At the LDA level, a neutral Cu vacancy in Ag7Cu (I4/mmm) (32-atom cell) shows an electronic density of states near the Fermi level (within about 0.4 eV) of 0.279 states/eV per atom.
According to r²SCAN, a platinum atom occupying a palladium lattice site (Pt_{Pd}) in tetragonal AlNi₄PdP (P4/mmm) (1 in 4) has an electronic density of states near the Fermi level (within about 0.4 eV) of 0.282 states/eV per atom.
At the HSE level, Sn substituting for Ga in IrPdCuGa (F-43m) (1 in 8) shows an electronic density of states near the Fermi level (within about 0.4 eV) of 0.219 states/eV per atom.
According to GGA-PBEsol, monoclinic CuIrSrO₅ (C2/c) has an electronic density of states near the Fermi level (within about 0.4 eV) of 0.712 states/eV per atom, a spin polarization P close to the Fermi level of 0.98 % and a largest single-site spin moment (m_max) of 0.086 μB.
According to r2SCAN+rVV10, orthorhombic Ga₂MnSbO₈ (Cmmm) has an electronic density of states near the Fermi level (within about 0.4 eV) of 0.255 states/eV per atom, a spin polarization P close to the Fermi level of 74.21 % and a largest single-site spin moment (m_max) of 2.411 μB.
At the GAM level, a neutral palladium vacancy defect (Vac_{Pd}) (next to 3 Ag, 6 Pd and 5 Sc) in rhombohedral AgPd₄Sc₃ (R3̄m) (32-atom cell) shows an electronic density of states near the Fermi level (within about 0.4 eV) of 0.680 states/eV per atom.
According to rSCAN, a neutral interstitial neon atom (Neᵢ) in hexagonal InZr₆Hf (P6̄m2) (24-atom cell) has an electronic density of states near the Fermi level (within about 0.4 eV) of 0.875 states/eV per atom.
At the vdW-DF3-opt1 level, a neutral carbon vacancy defect (Vac_{C}) (site 3 of 3) in monoclinic Ti₃Ta₅C₈ (C2/m) (32-atom cell) shows an electronic density of states near the Fermi level (within about 0.4 eV) of 0.309 states/eV per atom.
At the GGA-PBEsol level, a gallium atom occupying a tin lattice site (Ga_{Sn}) in tetragonal InSnO₄ (I4̄m2) (1 in 5) shows an electronic density of states near the Fermi level (within about 0.4 eV) of 1.091 states/eV per atom.
At the GGA-PBEsol level, NiPdCu4Si2 (Cmmm) shows an electronic density of states near the Fermi level (within about 0.4 eV) of 0.345 states/eV per atom and a formation energy referenced to the I4/mmm phases of NiCu₂Si and PdCu₂Si of 15.29 meV atom⁻¹.
According to r²SCAN, MnIr11Sn12 (P-31m) has an electronic density of states near the Fermi level (within about 0.4 eV) of 0.430 states/eV per atom, a spin polarization P close to the Fermi level of -8.14 % and a largest single-site spin moment (m_max) of 4.018 μB.
According to GGA-PBEsol, Rh substituting for Nb in NbIr (P4/mmm) (6.25% Rh) has an electronic density of states near the Fermi level (within about 0.4 eV) of 0.771 states/eV per atom.